Task: estimate the r²SCAN with the coupling to phonons result for ZrBeB (space group P63/mmc).
Answer: r2SCAN Sommerfeld coefficient 3.72 mJ/(mol K²)

Task: estimate the r²SCAN with the coupling to phonons result for CaCuH3 (space group Pm-3m).
Answer: r2SCAN Sommerfeld coefficient 0.51 mJ/(mol K²)

Task: estimate the r²SCAN with the coupling to phonons result for TlHg3 (space group Pm-3m, cubic).
Answer: r2SCAN Sommerfeld coefficient 6.34 mJ/(mol K²)

Q: What does r²SCAN with the coupling to phonons give for LiSc2Al (space group Fm-3m)?
A: The r2SCAN Sommerfeld coefficient is 7.39 mJ/(mol K²).

Task: estimate the r²SCAN with the coupling to phonons result for Pb2TlLa (space group P4/mmm, tetragonal).
Answer: r2SCAN Sommerfeld coefficient 4.91 mJ/(mol K²)

Q: What does r²SCAN with the coupling to phonons give for YC4 (space group Cmcm, orthorhombic)?
A: The r2SCAN Sommerfeld coefficient is 2.63 mJ/(mol K²).

Q: What does r²SCAN with the coupling to phonons give for Al2CuPt (space group Fm-3m, cubic)?
A: The r2SCAN Sommerfeld coefficient is 2.73 mJ/(mol K²).